| Compound | Space group | System | Theory | Remark | Length of the most stretched Zr–N bond at 37.5% tensile strain [Å] | Length of the most stretched Zr–N bond at 40% tensile strain [Å] | Length of the most stretched Zr–N bond at 42.5% tensile strain [Å] | Length of the most stretched Zr–N bond at 45% tensile strain [Å] |
|---|---|---|---|---|---|---|---|---|
| ZrN | Fm-3m, cubic | in tension along [110], other stresses relaxed | DFT (r2SCAN) | past the first instability in r2SCAN | 2.705 | 2.741 | 2.777 | 2.814 |